Formula, Symmetry, Functional, Result
NpNiErO6, "P-31c, trigonal", r2SCAN+U, absolute local spin moment on Ni with SOC included and 4f moments omitted 1.68 μB
Zn3MgBa2, "Cmcm, orthorhombic", r2SCAN meta-GGA, orbital-resolved DOS at EF for Ba 5d (eV⁻¹ per Ba atom) 0.78; orbital-resolved DOS at EF for Zn 3d (eV⁻¹ per Zn atom) 0.005
InBiO4, "Cmmm, orthorhombic", r2SCAN meta-GGA, Pugh's ratio B/G 2.41; speed of sound (longitudinal) 5.51 km/s; vt 2.85 km/s; Debye sound velocity vD 3.19 km/s; Debye temperature 400 K; κ_min 1.1 W/m-K
SnK2As2S6, "P-3, trigonal", r2SCAN+rVV10, mean Bader charge on potassium atoms 0.83 e; mean Bader charge on tin atoms 1.69 e; mean Bader charge on arsenic atoms 0.82 e; mean Bader charge on sulfur atoms -0.83 e
CuHf2Sb3, "P-4m2, tetragonal", HSE06 hybrid DFT, computed E_gap 0.0 eV
germanium tetrachloride, "P21/c, monoclinic", r2SCAN+rVV10 shifted to the HSE06 gap, direct absorption edge (α = 1 μm⁻¹) 5.77 eV; computed E_onset − Eg 0.15 eV; direct absorption edge (α = 10 μm⁻¹) 5.89 eV; α at 589 nm (direct transitions only) 0.00 per μm; ideal solar conversion efficiency of a 0.5 micron thick PV cell without phonon-assisted absorption 0.0 %
Ti2Co2Pd, P4/mbm, r2SCAN meta-GGA, Ti 3d orbital occupancy per atom 2.9; EF-referenced center of mass of the occupied Ti 3d partial DOS -2.10 eV; Co 3d orbital occupancy per atom 7.9; EF-referenced center of mass of the occupied Co 3d partial DOS -2.15 eV; Pd 4d orbital occupancy per atom 9.2; EF-referenced center of mass of the occupied Pd 4d partial DOS -3.38 eV
GaC3H7S2, P-1, r2SCAN+rVV10, electric field gradient (EFG) Vzz at gallium nuclei -17.4 ×10²¹ V/m²; (Vxx − Vyy)/Vzz at the Ga site 0.28; abs(CQ) for Ga 71.9 MHz; max. NQR freq. (Ga) 36.4 MHz
In4Ti8BN3, "P-3m1, trigonal", r2SCAN meta-GGA, imaginary part of the interband dielectric function at 3 eV 13; imaginary part of the interband dielectric function at 5 eV 10
La4SiTe2Se, "P2/m, monoclinic", r2SCAN+rVV10, bulk modulus K 63 GPa
Y3TeO7, "Cmcm, orthorhombic", r2SCAN meta-GGA, imaginary part of the interband dielectric function at 0.5 eV 0.03; imaginary part of the interband dielectric function at 0.75 eV 0.02; imaginary part of the interband dielectric function at 1 eV 0.01; imaginary part of the interband dielectric function at 1.25 eV 0.00; imaginary part of the interband dielectric function at 1.5 eV 0.00; imaginary part of the interband dielectric function at 2 eV 0.00
YFeF5, C2/c, r2SCAN+U, shear modulus μ 33.2 GPa; Young's modulus E 89.0 GPa; Poisson's ratio 0.34; mass density 3.78 g/cc; bulk modulus 91.5 GPa; Ranganathan–Ostoja-Starzewski anisotropy index 4.2
ReTl2F6, "P-3m1, trigonal", r2SCAN meta-GGA, net magnetization 0.0 μB/atom
L12 ZnPt3, -, r2SCAN meta-GGA, formation energy -0.4 eV/atom
Cs2Ca(CO3)2, R-3m, r2SCAN meta-GGA, electric field gradient (EFG) Vzz at cesium nuclei 8.96 ×10²¹ V/m²; (Vxx − Vyy)/Vzz at the Cs site 0.00; abs(CQ) for Cs 0.743 MHz; max. NQR freq. (Cs) 0.159 MHz; electric field gradient (EFG) Vzz at calcium nuclei 2.23 ×10²¹ V/m²; (Vxx − Vyy)/Vzz at the Ca site 0.00
SrSiH, "R-3m, rhombohedral", r2SCAN meta-GGA, ratio of absorption cross-section to particle volume for a small sphere suspended in water at wavelengths of 400 to 700 nm 9.4 μm²/μm³; ratio of absorption cross-section to particle volume for a small sphere suspended in water at wavelengths of 700 to 1350 nm 3.7 μm²/μm³